DFT-PBEsol gives platinum monoboride (PtB) (space group I4/mmm, #139) a wavenumber of the lowest-lying optical phonon at the Brillouin zone centre (negative if imaginary) of 115.9 cm⁻¹, a phonon-limited basal-plane resistivity at 300 K of 7.278 μΩ cm, a c-axis resistivity due to electron-phonon scattering at 300 K of 17.85 μΩ cm, an electron-phonon coupling constant λ of 0.108 and an electron MFP at 300 K of 40.27 nm. rVV10 gives ZrSeTe (space group C2/m, #12) a wavenumber of the lowest-lying optical phonon at the Brillouin zone centre (negative if imaginary) of 62.23 cm⁻¹. SevenNet-0 (machine-learned potential) predicts that Ba$_{2}$MgO$_{2}$I$_{2}$ (space group I4/mmm, #139) has a wavenumber of the lowest-lying optical phonon at the Brillouin zone centre (negative if imaginary) of 42.71 cm⁻¹. DFT-PBEsol predicts that Mg$_{2}$ZnAs$_{2}$ (space group P3m1, #156) (biaxially strained by -2.25% in the (0001) plane) has a wavenumber of the lowest-lying optical phonon at the Brillouin zone centre (negative if imaginary) of 95.68 cm⁻¹, a mean κ$_{lat}$ (T = 300 K) of 2.304 W/(m·K), a κ$_{ph}$(300 K) perpendicular to the c axis of 2.673 W/(m·K), a c-axis phonon thermal conductivity κ$_{ph}$ at T = 300 K of 1.565 W/(m·K) and a lattice thermal conductivity (κ$_{xx}$ + κ$_{yy}$ + κ$_{zz}$)/3 at 300 K with one isotope per element of 2.331 W/(m·K).